First-principles data

| crystal | symmetry | method | result |
|---|---|---|---|
| Cu2Sn2Cl7 | C2/m, #12 | r2SCAN+rVV10 | nearest-neighbour Cu–Cl distance 2.24 angstrom; nearest-neighbour Sn–Cl distance 2.74 angstrom |
| Y2InSe | Cmcm, #63 | r2SCAN+rVV10 | nearest-neighbour Y–Se distance 2.82 angstrom; In–In nearest-neighbor distance 2.90 angstrom |
| V5Ru6Zn | Immm, #71 | r2SCAN | nearest-neighbour V–Ru distance 2.57 angstrom; nearest-neighbour Ru–Zn distance 2.60 angstrom |
| Ti6RhSe2 | P-62m, #189 | r2SCAN | nearest-neighbour Ti–Rh distance 2.48 angstrom; nearest-neighbour Ti–Se distance 2.64 angstrom |
| Ba8InGa2 | C2/m, #12 | r2SCAN | nearest-neighbour Ba–Ga distance 3.32 angstrom; nearest-neighbour Ba–In distance 3.65 angstrom |
| KNa2ZrF8 | P2/m, #10 | r2SCAN | F–F nearest-neighbor distance 2.00 angstrom; nearest-neighbour Zr–F distance 2.01 angstrom; nearest-neighbour Na–F distance 2.23 angstrom; nearest-neighbour K–F distance 2.64 angstrom |
| PbThCl6 | R-3, #148 | r2SCAN+rVV10 | nearest-neighbour Th–Cl distance 2.69 angstrom; nearest-neighbour Pb–Cl distance 2.88 angstrom |
| Ho5Zr3Ni16As12 | P-62m, #189 | r2SCAN | nearest-neighbour Ni–As distance 2.25 angstrom; nearest-neighbour Zr–As distance 2.65 angstrom; nearest-neighbour Ho–As distance 2.92 angstrom |
| Pd14InAl | P4/mmm | r2SCAN | nearest-neighbour Pd–Al distance 2.72 angstrom; Pd–Pd nearest-neighbor distance 2.75 angstrom; nearest-neighbour Pd–In distance 2.77 angstrom |
| NaLiCuF4 | Imma, #74 | r2SCAN | nearest-neighbour Cu–F distance 1.88 angstrom; nearest-neighbour Li–F distance 1.93 angstrom; nearest-neighbour Na–F distance 2.16 angstrom |
| DyIr2Si2 | I4/mmm | r2SCAN | nearest-neighbour Ir–Si distance 2.39 angstrom; nearest-neighbour Dy–Si distance 3.11 angstrom |
| RuAsP | P2/m, #10 | r2SCAN | P–P nearest-neighbor distance 2.34 angstrom; As–As nearest-neighbor distance 2.40 angstrom; nearest-neighbour Ru–P distance 2.40 angstrom |
| InRu2O6 | P-3m1 | r2SCAN | nearest-neighbour Ru–O distance 1.95 angstrom; nearest-neighbour In–O distance 2.14 angstrom |
| HgSe | Pnma | r2SCAN+rVV10 | nearest-neighbour Hg–Se distance 2.57 angstrom |
| Ca2BiMnO6 | C2/m, #12 | r2SCAN+U | nearest-neighbour Mn–O distance 1.92 angstrom; nearest-neighbour Bi–O distance 2.06 angstrom; nearest-neighbour Ca–O distance 2.31 angstrom |
| KMgNpTe3 | P2_1/m, #11 | r2SCAN+rVV10 | nearest-neighbour Mg–Te distance 2.73 angstrom; nearest-neighbour Np–Te distance 3.13 angstrom; nearest-neighbour K–Te distance 3.51 angstrom |
| ZrZnIn | C2/m, #12 | r2SCAN | Zn–Zn nearest-neighbor distance 2.41 angstrom; nearest-neighbour Zn–In distance 2.62 angstrom; nearest-neighbour Zr–Zn distance 2.86 angstrom |
| NaTl3Th2Te6 | C2/m, #12 | r2SCAN+rVV10 | nearest-neighbour Th–Te distance 3.12 angstrom; nearest-neighbour Na–Te distance 3.23 angstrom; nearest-neighbour Tl–Te distance 3.39 angstrom |
| Rb2AcPuO6 | Fm-3m | r2SCAN | nearest-neighbour Pu–O distance 2.01 angstrom; nearest-neighbour Ac–O distance 2.47 angstrom; nearest-neighbour Rb–O distance 3.17 angstrom |
| dolomite-type MgCd(CO3)2 | R-3 | r2SCAN | nearest-neighbour C–O distance 1.28 angstrom; nearest-neighbour Mg–O distance 2.08 angstrom; nearest-neighbour Cd–O distance 2.32 angstrom |
| Sn3I4Br2 | P-3m1, #164 | r2SCAN+rVV10 | nearest-neighbour Sn–Br distance 3.00 angstrom; nearest-neighbour Sn–I distance 3.18 angstrom |
| RbAcGeSe4 | P2_1/m, #11 | r2SCAN+rVV10 | nearest-neighbour Ge–Se distance 2.32 angstrom; nearest-neighbour Ac–Se distance 3.12 angstrom; nearest-neighbour Rb–Se distance 3.51 angstrom |
| Li2MgZrO4 | I-4m2, #119 | r2SCAN | nearest-neighbour Zr–O distance 2.07 angstrom; nearest-neighbour Li–O distance 2.11 angstrom; nearest-neighbour Mg–O distance 2.11 angstrom |
| Sr3Se2I2 | C2/m, #12 | r2SCAN+rVV10 | nearest-neighbour Sr–Se distance 3.04 angstrom; nearest-neighbour Sr–I distance 3.35 angstrom |